{"formula": "MnRu3Sn8", "sg": "P422", "xc": "r2SCAN meta-GGA", "density of states N(E) averaged over approximately EF ± 0.4 eV [states/eV per atom]": 0.494, "spin polarisation of the electronic states near the Fermi level [%]": -22.81, "highest Γ-point phonon frequency of the simulation cell [1/cm]": 260.8, "largest atomic spin magnetic moment [μB]": 3.975}
{"formula": "LaYGaGe", "sg": "C2", "xc": "SCAN+rVV10", "density of states N(E) averaged over approximately EF ± 0.4 eV [states/eV per atom]": 0.673}
{"formula": "Al2SbAs", "sg": "P4/mmm", "xc": "HSE06 hybrid DFT", "density of states N(E) averaged over approximately EF ± 0.4 eV [states/eV per atom]": 0.385, "highest Γ-point phonon frequency of the simulation cell [1/cm]": 268.3}
{"formula": "LaFeCo2", "sg": "C2/m", "xc": "AM05", "density of states N(E) averaged over approximately EF ± 0.4 eV [states/eV per atom]": 1.181, "spin polarisation of the electronic states near the Fermi level [%]": -31.71, "largest atomic spin magnetic moment [μB]": 2.131}
{"formula": "Pt2SiGe", "sg": "Pmc21", "xc": "HSE06 hybrid DFT", "density of states N(E) averaged over approximately EF ± 0.4 eV [states/eV per atom]": 0.207, "VRH shear modulus G [GPa]": 64.48, "Young's modulus E in the Hill approximation [GPa]": 172.4, "highest Γ-point phonon frequency of the simulation cell [1/cm]": 393.6, "energy relative to the composition-weighted average of PtSi and PtGe in their Pnma forms [meV per atom]": 14.22, "νH": 0.337}
{"formula": "Sc2BN3", "sg": "C2/m", "xc": "r²SCAN+D3(BJ)-ATM", "density of states N(E) averaged over approximately EF ± 0.4 eV [states/eV per atom]": 0.124}
{"formula": "Mo2CuAl9", "sg": "P312", "xc": "GGA-PBEsol", "density of states N(E) averaged over approximately EF ± 0.4 eV [states/eV per atom]": 0.482, "VRH shear modulus G [GPa]": 38.57, "Young's modulus E in the Hill approximation [GPa]": 105.2, "C11 [GPa]": 154.7, "C12 [GPa]": 128.9, "C13 [GPa]": 88.21}
{"formula": "312 MAX phase Ti3C2Ge", "case": "ε_biax = +1.6% in the (0001) plane", "xc": "r2SCAN meta-GGA", "density of states N(E) averaged over approximately EF ± 0.4 eV [states/eV per atom]": 0.320, "total energy per atom referenced to zero strain [meV per atom]": 7.973, "average of the two in-plane principal stresses (tension taken as positive) [GPa]": 6.391}
{"formula": "SrCaAl4Pt2Pb2", "sg": "Amm2", "xc": "r²SCAN+SOC", "density of states N(E) averaged over approximately EF ± 0.4 eV [states/eV per atom]": 0.332, "energy relative to the composition-weighted average of SrAl2PtPb and CaAl2PtPb in their I4mm forms [meV per atom]": 4.411}
{"formula": "Y2CuAgSn", "sg": "Pm", "xc": "HISS", "density of states N(E) averaged over approximately EF ± 0.4 eV [states/eV per atom]": 0.528}
{"formula": "Au4MnCu", "sg": "P2/m", "xc": "r²SCAN+rVV10", "density of states N(E) averaged over approximately EF ± 0.4 eV [states/eV per atom]": 0.320, "spin polarisation of the electronic states near the Fermi level [%]": -15.39, "largest atomic spin magnetic moment [μB]": 4.275}
{"formula": "FeIr2", "sg": "P-3m1", "xc": "HISS", "density of states N(E) averaged over approximately EF ± 0.4 eV [states/eV per atom]": 0.494, "spin polarisation of the electronic states near the Fermi level [%]": 12.23, "largest atomic spin magnetic moment [μB]": 3.596}
{"formula": "Ti4Co2Al3Ga3", "sg": "I4/mmm", "xc": "SOGGA", "density of states N(E) averaged over approximately EF ± 0.4 eV [states/eV per atom]": 0.749, "largest atomic spin magnetic moment [μB]": 0.000}
{"formula": "CaNiRuGe2", "sg": "I-4m2", "xc": "GGA-PBEsol", "density of states N(E) averaged over approximately EF ± 0.4 eV [states/eV per atom]": 0.445}
{"formula": "SbAsP2", "sg": "Cm", "xc": "DFT-LDA", "remark": "doubtful: it relaxed to a cell whose proportions differ from the given one's by over 8%", "density of states N(E) averaged over approximately EF ± 0.4 eV [states/eV per atom]": 0.201, "energy relative to the composition-weighted average of AsP and SbP in their P-3m1 forms [meV per atom]": 5.665}
{"formula": "AgIn2Sn2", "sg": "Fmm2", "xc": "r2SCAN meta-GGA", "density of states N(E) averaged over approximately EF ± 0.4 eV [states/eV per atom]": 0.427}
{"formula": "Mg3Sn3S2Se4", "sg": "P-3m1", "xc": "r2SCAN meta-GGA", "density of states N(E) averaged over approximately EF ± 0.4 eV [states/eV per atom]": 0.099}
{"formula": "NbMo2Al9", "sg": "Fmmm", "xc": "HISS", "density of states N(E) averaged over approximately EF ± 0.4 eV [states/eV per atom]": 0.332}
{"formula": "CaAl2PtPb", "sg": "Fmm2", "xc": "HISS", "density of states N(E) averaged over approximately EF ± 0.4 eV [states/eV per atom]": 0.262}
{"formula": "Ti3CuN2", "sg": "P6_3/mmc", "case": "keeping the Ti3ZnN2 lattice", "xc": "HSE06 hybrid DFT", "density of states N(E) averaged over approximately EF ± 0.4 eV [states/eV per atom]": 0.442}
{"formula": "TaMoC2", "sg": "P-6", "case": "on the lattice of TaNbC2", "xc": "SCAN", "density of states N(E) averaged over approximately EF ± 0.4 eV [states/eV per atom]": 0.371}
{"formula": "InGe2", "sg": "C2/m", "xc": "HSE06 hybrid DFT", "density of states N(E) averaged over approximately EF ± 0.4 eV [states/eV per atom]": 0.401}
{"formula": "CaAuAs", "sg": "Amm2", "xc": "GGA-PBEsol", "density of states N(E) averaged over approximately EF ± 0.4 eV [states/eV per atom]": 0.273}
{"formula": "ordered Ba5In0.5Ga0.5", "sg": "I4/mmm", "xc": "HSE12s", "density of states N(E) averaged over approximately EF ± 0.4 eV [states/eV per atom]": 1.291, "highest Γ-point phonon frequency of the simulation cell [1/cm]": 97.16, "energy relative to the composition-weighted average of Ba5Ga and Ba5In in their P4/mmm forms [meV per atom]": 3.299}
{"formula": "Ti3V3C4Si2", "sg": "P3m1", "xc": "MS1", "density of states N(E) averaged over approximately EF ± 0.4 eV [states/eV per atom]": 0.381}
{"formula": "Y4Ti4Sn3Ge", "sg": "I4mm", "xc": "GGA-PBEsol", "density of states N(E) averaged over approximately EF ± 0.4 eV [states/eV per atom]": 1.101, "spin polarisation of the electronic states near the Fermi level [%]": -2.77, "largest atomic spin magnetic moment [μB]": 0.169}
{"formula": "Ir2CuPtAl4", "sg": "C222", "xc": "vdW-DF3-opt1", "density of states N(E) averaged over approximately EF ± 0.4 eV [states/eV per atom]": 0.312}
{"formula": "NiPd3Zn4As4", "sg": "P-43m", "xc": "r2SCAN meta-GGA", "density of states N(E) averaged over approximately EF ± 0.4 eV [states/eV per atom]": 0.310, "highest Γ-point phonon frequency of the simulation cell [1/cm]": 231.3}
{"formula": "MnCo5Pt2", "sg": "I4/mmm", "xc": "GGA-PBEsol", "density of states N(E) averaged over approximately EF ± 0.4 eV [states/eV per atom]": 1.275, "spin polarisation of the electronic states near the Fermi level [%]": -24.94, "VRH shear modulus G [GPa]": 112.4, "Young's modulus E in the Hill approximation [GPa]": 287.0, "highest Γ-point phonon frequency of the simulation cell [1/cm]": 280.2, "largest atomic spin magnetic moment [μB]": 2.793}
{"formula": "Ta4P4TeSe3", "sg": "C2", "xc": "r2SCAN meta-GGA", "density of states N(E) averaged over approximately EF ± 0.4 eV [states/eV per atom]": 0.373, "highest Γ-point phonon frequency of the simulation cell [1/cm]": 343.9, "energy relative to the composition-weighted average of TaPSe and TaPTe in their Immm forms [meV per atom]": 19.78}
{"formula": "Al2InP3", "sg": "P6_322", "case": "ε_biax = -3.6% in the (10-10) plane", "xc": "HSE06 hybrid DFT", "density of states N(E) averaged over approximately EF ± 0.4 eV [states/eV per atom]": 0.191, "total energy per atom referenced to zero strain [meV per atom]": 28.02, "average of the two in-plane principal stresses (tension taken as positive) [GPa]": -7.239}
{"formula": "MoWIrCu", "sg": "F222", "xc": "r²SCAN+SOC", "density of states N(E) averaged over approximately EF ± 0.4 eV [states/eV per atom]": 0.858, "energy relative to the composition-weighted average of W2IrCu and Mo2IrCu in their I4/mmm forms [meV per atom]": -3.546}